Computed values

Calculations on the reaction H2* → 2 H* on Al/Ni-terminated NiAl(110) precovered with 14.9 H per nm² (0.94 nm² cell) with harmonic transition-state theory on rev-vdW-DF2 (remark: this method missed its lab check on clean surfaces' barriers; DFT didn't follow the whole path) yield a log10 of the forward rate constant in s⁻¹ at 200 °C of 5.7, a log10 of the forward rate constant in s⁻¹ at 300 °C of 6.5, a log10 of the forward rate constant in s⁻¹ at 400 °C of 7.0 and a base-10 logarithm of the reaction probability per incident gas molecule at 300 °C, if not blocked by the layer of -4.4.

With harmonic transition-state theory on RPBE//rev-vdW-DF2, we obtain for the reaction Al(iPr-amd)(C2H5)2* → Al(C2H5)2* + iPr-amd* on Al/Cu-terminated θ-CuAl2(101) (iPr-amd: N,N'-diisopropylacetamidinate) (remark: the reactant is unbound in this method, so this means little) a log10 of the forward rate constant in s⁻¹ at 200 °C of 11.4, a log10 of the forward rate constant in s⁻¹ at 300 °C of 11.7 and a log10 of the forward rate constant in s⁻¹ at 400 °C of 11.9.

Calculations on the reaction Al(CH3CH(CH2)CH3)2* + ZrCp2Cl2* → Al(CH3CH(CH2)CH3)2Cl* + ZrCp2Cl* on Al-terminated D023-ZrAl3(110) with harmonic transition-state theory on optB88-vdW//rev-vdW-DF2 (remark: the same calculation in rev-vdW-DF2 missed its lab check on barriers) yield a log10(k$_f$/s⁻¹) at 200 °C, per site at unit coverages of 5.1, a log10(k$_f$/s⁻¹) at 300 °C, per site at unit coverages of 6.1, a log10(k$_f$/s⁻¹) at 400 °C, per site at unit coverages of 6.8 and a 300 °C reverse rate constant per site at unit coverages, log10(k/s⁻¹) of 3.1.

With harmonic transition-state theory on RPBE//rev-vdW-DF2, we obtain for the Al(N(CH$_3$)$_2$)3I* → Al(N(CH$_3$)$_2$)3* + I* step on η2-CuAl(001), Al/Cu-terminated, Miller indices for b < c < a a log10 of the forward rate constant in s⁻¹ at 200 °C of 8.1, a log10 of the forward rate constant in s⁻¹ at 300 °C of 9.1, a log10 of the forward rate constant in s⁻¹ at 400 °C of 9.8 and a 300 °C reverse rate constant per site at unit coverages, log10(k/s⁻¹) of 2.5.

With harmonic transition-state theory on rev-vdW-DF2, we obtain for WO$_2$Cl$_2$* → WO$_2$Cl* + Cl* on W-precovered, Si-terminated tetragonal WSi$_2$(112) (18.5 W/nm²) (simulation cell of 1.24 nm² in the surface plane) (remark: this method missed its lab check on clean surfaces' barriers; the surface itself rearranges; an adsorbed state may be short-lived; it may split as it lands; the layer is metastable; may be too fast, as any rise to the separated fragments isn't counted) a log10 of the forward rate constant in s⁻¹ at 200 °C of 9.3, a log10 of the forward rate constant in s⁻¹ at 300 °C of 10.0 and a log10 of the forward rate constant in s⁻¹ at 400 °C of 10.4.

Calculations on the reaction MoHCp(CO)3* → MoCp(CO)3* + H* on Mo(110) precovered with 9.1 CO per nm² (simulation cell of 1.75 nm² in the surface plane) with harmonic transition-state theory on RPBE//rev-vdW-DF2 (remark: may be too fast, as any rise to the separated fragments isn't counted) yield a log10 of the forward rate constant in s⁻¹ at 200 °C of 12.6, a log10 of the forward rate constant in s⁻¹ at 300 °C of 12.7 and a log10 of the forward rate constant in s⁻¹ at 400 °C of 12.8.

Calculations on the reaction Ru(EtCp)(dmpd)* → Ru(cyclo[C(CH2CH3)CCHCHCH])(dmpd)* + H* on Ru(10-15) precovered with 5.9 O per nm² (1.69 nm² cell, dmpd: 2,4-dimethylpentadienyl) with harmonic transition-state theory on RPBE//rev-vdW-DF2 (remark: the layer rearranges into a higher form than its reference, and a lower one may exist; the search may have missed a lower arrangement of the layer; may be too fast, as any rise to the separated fragments isn't counted) yield a log10 of the forward rate constant in s⁻¹ at 200 °C of 1.8, a log10 of the forward rate constant in s⁻¹ at 300 °C of 3.8, a log10 of the forward rate constant in s⁻¹ at 400 °C of 5.2 and a base-10 logarithm of the reaction probability per incident gas molecule at 300 °C, if not blocked by the layer of -11.9.

Calculations on the elementary step cyclo[CCCH$_2$CH$_2$CH(O)CCH$_2$CH]* + O* -> cyclo[CCCH$_2$CH$_2$CH(O)CCHCH]* + OH* on the Ir(100) surface with harmonic transition-state theory on optB88-vdW//rev-vdW-DF2 (remark: the same calculation in rev-vdW-DF2 missed its lab check on barriers) yield a log10(k$_f$/s⁻¹) at 200 °C, per site at unit coverages of 2.2, a log10(k$_f$/s⁻¹) at 300 °C, per site at unit coverages of 4.1, a log10(k$_f$/s⁻¹) at 400 °C, per site at unit coverages of 5.4 and a 300 °C reverse rate constant per site at unit coverages, log10(k/s⁻¹) of 2.7.

Calculations on the reaction AlCl3* → AlCl2* + Cl* on Al-terminated γ-TiAl(110) precovered with 4.4 N(CH3)2 per nm² (1.37 nm² cell) with harmonic transition-state theory on RPBE//rev-vdW-DF2 (remark: the surface itself rearranges; the layer rearranges into a higher form than its reference, and a lower one may exist; the saddle has no imaginary mode on a rigid slab; may be too fast, as any rise to the separated fragments isn't counted; the reactant is unbound in this method, so this means little) yield a log10 of the forward rate constant in s⁻¹ at 200 °C of 5.8, a log10 of the forward rate constant in s⁻¹ at 300 °C of 6.9 and a log10 of the forward rate constant in s⁻¹ at 400 °C of 7.7.

Calculations on (CH3)2NNH2(a) → CH3N(CH3)NH(a) + H(a) on the Pt(111) facet with harmonic transition-state theory on RPBE//rev-vdW-DF2 yield a log10 of the forward rate constant in s⁻¹ at 200 °C of 0.9, a log10 of the forward rate constant in s⁻¹ at 300 °C of 2.9, a log10 of the forward rate constant in s⁻¹ at 400 °C of 4.2, a 300 °C reverse rate constant per site at unit coverages, log10(k/s⁻¹) of 6.6 and a common logarithm of the reaction probability per molecule striking the surface from the gas at 300 °C of -9.7.

Calculations on Rh(CF$_3$C(O)CC(CF$_3$)O)(CO)$_2$(a) → Rh(CO)$_2$(a) + CF$_3$C(O)CC(CF$_3$)O(a) on rhodium (111) with harmonic transition-state theory on r²SCAN+rVV10//rev-vdW-DF2 (remark: the same calculation in rev-vdW-DF2 missed its lab check on barriers; the saddle has no imaginary mode on a rigid slab; the barrier may be far too high, as the path may not begin at the reactant's lowest pose; the slab's lower magnetic state isn't used) yield a log10 of the forward rate constant in s⁻¹ at 200 °C of 8.5, a log10 of the forward rate constant in s⁻¹ at 300 °C of 9.3 and a log10 of the forward rate constant in s⁻¹ at 400 °C of 9.8.

Calculations on the reaction RuCp2* → Ru(cyclo[CCHCHCHCH])(Cp)* + H* on Al-terminated RuAl(100) precovered with 16.1 H per nm² (simulation cell of 1.61 nm² in the surface plane) with harmonic transition-state theory on rev-vdW-DF2 (remark: this method missed its lab check on clean surfaces' barriers; the barrier may be too high, as the path starts above the reactants' lowest state; the barrier may be too low, as DFT didn't follow the whole path; may be too fast, as any rise to the separated fragments isn't counted) yield a log10 of the forward rate constant in s⁻¹ at 200 °C of 4.6, a log10 of the forward rate constant in s⁻¹ at 300 °C of 6.0 and a log10 of the forward rate constant in s⁻¹ at 400 °C of 7.0.

With harmonic transition-state theory on r²SCAN+rVV10//rev-vdW-DF2, we obtain for the dissociation of adsorbed MoOI$_2$ into adsorbed MoOI and I on Mo/Si-terminated tetragonal MoSi$_2$(110) (remark: the same calculation in rev-vdW-DF2 missed its lab check on barriers; the saddle has no imaginary mode on a rigid slab) a log10 of the forward rate constant in s⁻¹ at 200 °C of 7.1, a log10 of the forward rate constant in s⁻¹ at 300 °C of 8.1, a log10 of the forward rate constant in s⁻¹ at 400 °C of 8.7 and a 300 °C reverse rate constant per site at unit coverages, log10(k/s⁻¹) of 10.7.

Calculations on the reaction Ni(CH2CHCH2)(Cp)* → Ni(CH2CCH2)(Cp)* + H* on Si-terminated NiSi2(111) precovered with 5.2 CH3 per nm² (simulation cell of 1.15 nm² in the surface plane) with harmonic transition-state theory on rev-vdW-DF2 (remark: this method missed its lab check on clean surfaces' barriers; DFT didn't follow the whole path; may be too fast, as any rise to the separated fragments isn't counted) yield a log10 of the forward rate constant in s⁻¹ at 200 °C of -3.8, a log10 of the forward rate constant in s⁻¹ at 300 °C of -0.7, a log10 of the forward rate constant in s⁻¹ at 400 °C of 1.5 and a base-10 logarithm of the reaction probability per incident gas molecule at 300 °C, if not blocked by the layer of -14.1.

With harmonic transition-state theory on optB88-vdW//rev-vdW-DF2, we obtain for the reaction Al(N(CH3)2)3* → Al(N(CH3)2)2* + N(CH3)2* on Al/Sc-terminated Al3Sc(111) precovered with 2.5 (Cp) per nm² (2.03 nm² cell) (remark: the same calculation in rev-vdW-DF2 missed its lab check on clean surfaces' barriers; the surface itself rearranges; may be too fast, as any rise to the separated fragments isn't counted) a log10 of the forward rate constant in s⁻¹ at 200 °C of 5.5, a log10 of the forward rate constant in s⁻¹ at 300 °C of 6.9, a log10 of the forward rate constant in s⁻¹ at 400 °C of 7.9 and a base-10 logarithm of the reaction probability per incident gas molecule at 300 °C, if not blocked by the layer of -3.2.